DFT results

PBEsol on r2SCAN+rVV10 geometries run on 8-formula-unit SrTiO3 perovskite supercell with 4 Zr substituted for Ti, one SQS supercell, zero stress, Cc symmetry, a_pc ≤ b_pc ≤ c_pc (remark: not checked against measurements) finished: ⟨Z*_aa⟩ of Zr = 6.25 e, average Born dynamical charge of Zr along b = 6.21 e, mean zirconium Born dynamical charge along c = 6.21 e, ⟨Z*_aa⟩ of O = -2.92 e, average Born dynamical charge of O along b = -2.90 e, mean oxygen Born dynamical charge along c = -2.90 e
PBEsol on r2SCAN+rVV10 geometries run on superlattice of alternating (110) layers of perovskite SrTiO3 and CaZrO3, 1 and 1 cation planes in turn, stress-free, space group Ccc2, pseudocubic axes a ≤ b (remark: not checked against measurements) finished: ⟨Z*_aa⟩ of Zr = 6.18 e, average Born dynamical charge of Zr along b = 6.18 e, mean zirconium Born dynamical charge along c = 5.79 e, ⟨Z*_aa⟩ of Ti = 5.87 e, average Born dynamical charge of Ti along b = 5.87 e, mean titanium Born dynamical charge along c = 4.78 e
PBEsol on r2SCAN+rVV10 geometries run on 8-formula-unit SrZrO3 perovskite supercell with 4 Ca substituted for Sr, 1 SQS cell, unstressed, sp. gr. Pm, a_pc ≤ b_pc ≤ c_pc (remark: not checked against measurements) finished: ⟨Z*_aa⟩ of Zr = 5.84 e, average Born dynamical charge of Zr along b = 5.84 e, mean zirconium Born dynamical charge along c = 5.93 e, ⟨Z*_aa⟩ of O = -2.75 e, average Born dynamical charge of O along b = -2.77 e, mean oxygen Born dynamical charge along c = -2.81 e
PBEsol on r2SCAN+rVV10 geometries run on a (111) superlattice of perovskite SrTiO3 and SrZrO3, 1 and 3 cation planes in turn, stress-free, space group P21/c, pseudocubic axes a ≤ b ≤ c (remark: not checked against measurements) finished: ⟨Z*_aa⟩ of Zr = 6.18 e, average Born dynamical charge of Zr along b = 6.16 e, mean zirconium Born dynamical charge along c = 6.16 e, ⟨Z*_aa⟩ of O = -2.91 e, average Born dynamical charge of O along b = -2.91 e, mean oxygen Born dynamical charge along c = -2.91 e